cubic Tl1 Zr3 (Pm-3n); DFT-LDA; ΔHf: -0.21 eV per atom